Calculated properties

compound, space group, functional, result
Ag₂Au₄Ga, "C2/m, no. 12", r²SCAN, electric field gradient (EFG) Vzz at silver nuclei -3.73 ×10²¹ V/m²; asymmetry parameter of the electric field gradient at Ag 0.27; electric field gradient (EFG) Vzz at gallium nuclei -6.40 ×10²¹ V/m²; asymmetry parameter of the electric field gradient at Ga 0.34; magnitude of e²qQ/h at the Ga site 26.4 MHz; position of the highest-frequency peak in the gallium NQR spectrum 13.5 MHz
Ba3Ag2In4, C2/m, r²SCAN, worst-axis resistivity scaling figure of merit ρ0 × λ 40.1 ×10⁻¹⁶ Ω m²
Cs3TlNi2F9, P-3m1, HSE06, calculated energy band gap 1.02 eV
ScNiP, "Pnma, no. 62", r²SCAN, worst-axis resistivity scaling figure of merit ρ0 × λ 439 ×10⁻¹⁶ Ω m²
K₃UF₇, "I4₁/a, no. 88", r²SCAN+U shifted to the HSE06 gap, direct optical absorption onset E_onset at 1 μm⁻¹ 6.70 eV; calculated E_onset − Eg 2.93 eV; direct optical absorption onset E_onset at 10 μm⁻¹ 6.95 eV; direct absorption coefficient at 589 nm 0.00 per μm; photovoltaic efficiency limit of a 0.5 μm film from direct optical transitions 0.0 %
Rb₃NaCr₂Cl₉, "P3̄m1, no. 164", r²SCAN+U+rVV10, effective valence band density of states (300 K) 5.5e+19 cm^-3; ΔE to next VB (same spin) 1.58 eV; energy offset to the valence-band maximum of the other spin channel 2.00 eV
strontium tellurite, "Pnma, no. 62", r²SCAN shifted to the HSE06 gap, "n (E ∥ a, λ = 589 nm) 1.84; RI at 589 nm (along b) 1.97; refractive index along the c axis at 589 nm 1.99"
CaMo3(BO3)4, C2, r²SCAN+U, average Bader charge of Ca 1.67 e; average Bader charge of Mo 2.19 e; average Bader charge of B 2.42 e; average Bader charge of O -1.50 e
Y₃AgGeS₇, "P6₃, no. 173", r²SCAN, calculated energy band gap 2.33 eV
KMgCoH6, P312, r²SCAN, average Bader charge of K 0.84 e; average Bader charge of Mg 1.67 e; average Bader charge of Co 0.41 e; average Bader charge of H -0.49 e
Zr₆GaP₂, "P6̄2m, no. 189", r²SCAN, C11 237 GPa; C12 94.1 GPa; C13 86.8 GPa; C33 200 GPa; C44 86.3 GPa
Hf₁₂ZrN₇, "R3̄, no. 148", r²SCAN, PDOS(EF) of hafnium 5d orbitals per eV per atom of Hf 0.81; PDOS(EF) of zirconium 4d orbitals per eV per atom of Zr 0.26; PDOS(EF) of nitrogen 2p orbitals per eV per atom of N 0.10
WCrFe, "Imma, no. 74", r²SCAN, C11 418 GPa; C12 132 GPa; C13 171 GPa; C22 402 GPa; C23 161 GPa; C33 331 GPa
TbWC₂, "Pnma, no. 62", r²SCAN, electric field gradient (EFG) Vzz at tungsten nuclei 18.9 ×10²¹ V/m²; asymmetry parameter of the electric field gradient at W 0.58
Pd₇Sn₃, "C2/m, no. 12", r²SCAN, CIELAB lightness 81; colour parameter a* 1; CIELAB b* 6; colour coordinate C* (CIELAB) 6
RbAgTiCl6, P312, r²SCAN+rVV10 shifted to the HSE06 gap, calculated E_onset − Eg 0.03 eV; direct optical absorption onset E_onset at 10 μm⁻¹ 2.61 eV; direct absorption coefficient at 589 nm 0.00 per μm; photovoltaic efficiency limit of a 0.5 μm film from direct optical transitions 8.8 %
C₁₂H₁₃NO₅, "P1̄, no. 2", r²SCAN+rVV10, average Bader charge of C 0.41 e; average Bader charge of H 0.18 e; average Bader charge of O -1.23 e; average Bader charge of N -1.15 e
tin(II) tetrafluoroborate, "C2/m, no. 12", r²SCAN+rVV10, C46 -4.8 GPa
Rb₆OsP₄, "P6₃mc, no. 186", r²SCAN+rVV10, E_coh with spin-orbit coupling 2.89 eV/atom
La₃Co₂Sn₄, "C2/m, no. 12", r²SCAN, ΔHf -0.59 eV/atom
Sc3Rh4As4, Immm, r²SCAN, 3d-projected electron count per Sc site in the occupied bands 1.9; occupied Sc 3d band centre relative to EF -2.51 eV; 4d-projected electron count per Rh site in the occupied bands 8.3; occupied Rh 4d band centre relative to EF -2.99 eV; 4s-projected electron count per As site in the occupied bands 1.5; occupied As 4s band centre relative to EF -12.29 eV
LaYbS₃, "Pnma, no. 62", r²SCAN, calculated energy band gap 0.07 eV
SrPtGe, "P6̄m2, no. 187", r²SCAN, reflectance at 450 nm 59 %; reflectance at 550 nm 62 %; reflectance at 633 nm 58 %; reflectance at 650 nm 57 %
BaLa₃Ag₄, "P4/mmm, no. 123", r²SCAN, calculated energy band gap 0.00 eV
Hg₂PaF₆, "P3̄1m, no. 162", r²SCAN, CIELAB lightness 31; colour parameter a* 3; CIELAB b* -20; colour coordinate C* (CIELAB) 20
TaSb, "P4/nmm, no. 129", r²SCAN+rVV10, average interband ε₂ between 800 and 2500 nm 41
V₆InSn, "Pm3̄, no. 200", r²SCAN, bulk modulus B0 113 GPa
CsCoNpSe₃, "Cmcm, no. 63", r²SCAN+rVV10, distance between the nearest cobalt and selenium atoms 2.40 Å; distance between the nearest neptunium and selenium atoms 2.82 Å; distance between the nearest cesium and selenium atoms 3.56 Å
Pd₄SnTe, "Cmcm, no. 63", r²SCAN, N(EF) 0.31 per eV per atom
EuNi9In2, P4/mbm, r²SCAN, ⟨V_Bader⟩(Eu) 17.2 Å³; ⟨V_Bader⟩(Ni) 12.6 Å³; ⟨V_Bader⟩(In) 16.3 Å³
MgMn₃Pd₄, "Fmmm, no. 69", r²SCAN, PDOS(EF) of manganese 3d orbitals per eV per atom of Mn 0.10; PDOS(EF) of palladium 4d orbitals per eV per atom of Pd 0.048
GaSbO₃, "R3̄, no. 148", r²SCAN+rVV10, energy above hull (E_hull) 23 meV/atom; cohesive energy (E_coh) 4.65 eV/atom; density ρ 5.43 g/cm3; formation energy with SOC -1.769 eV/atom